According to rev-vdW-DF2, a neutral Te-on-Pt antisite defect in monoclinic PdPtTe4 (space group P2_1/c, #14) (24-atom cell) has an average displacement of first-nearest-neighbor atoms away from the defect site of 0.248 Å and a largest displacement of a host atom of 0.262 Å.
At the GGA-PBE level, a neutral Ge-on-Sn antisite in Ge7Sn (space group P3m1) (under +3% of biaxial strain in the (0001) plane, 32-atom cell) shows an average displacement of first-nearest-neighbor atoms away from the defect site of -0.114 Å and a largest displacement of a host atom of 0.128 Å.
According to r²SCAN, a neutral In-on-Mn antisite defect in tetragonal InMn2LiTe4 (space group I-42m, #121) (32-atom cell) has an average displacement of first-nearest-neighbor atoms away from the defect site of 0.172 Å and a largest displacement of a host atom of 0.174 Å.
At the GGA-PBEsol level, a neutral S-on-Si antisite defect in tetragonal silicon(IV) sulfide (space group I-42d, #122) (24-atom cell) shows an average displacement of first-nearest-neighbor atoms away from the defect site of 0.106 Å and a largest displacement of a host atom of 0.493 Å.